Crystal	Symmetry	System	Method	Calculated band gap [eV]	measured
PtNi<sub>2</sub>Ga	I-4m2	(100) slab, film 3.7 angstroms in thickness	HISS	0.0	-
PdRhSe<sub>3</sub>	R-3	(10-10) slab, film 3.7 angstroms in thickness	HSE	0.5	-
Cs<sub>2</sub>NaScH<sub>6</sub>	-	(110) thin film, approximately 9 Å thick, with Br on the outermost H sites	HSEsol	2.2	-
Zn2SeTe	R3m	-	GGA-PBEsol	0.5	ZnSe0.5Te0.5 (alloy, F-43m): band gap = 2.12 eV
orthorhombic La4SOSe4	Amm2	-	Hartree-Fock	6.7	-
LaRu	P63/mmc	(11-20) surface, 9.7 Å film	HSE	0.0	-
MgTi<sub>2</sub>Ir<sub>2</sub>	-	(101) thin film, ~11 Å thick, indexed on the ordered crystal's axes, outermost Ir replaced by Ru	HSE	0.0	-
Fe3Ge	Pm-3m	(311) surface, 6.5 Å film	r²SCAN	0.0	-
Y<sub>4</sub>AgZn	P4/mmm	(101) slab, film 10.2 angstroms in thickness	optB86b-vdW	0.0	-
NiRe<sub>2</sub>O<sub>8</sub>	P-3m1	two-dimensional crystal, 1-layer	HISS	6.0	-
ScGe	I41/amd	(001) surface, 10.0 Å film	HSE	0.0	-
BaSrPtZn	R3m	(11-20) slab, film 8.9 angstroms in thickness	r2SCAN+SOC	0.0	-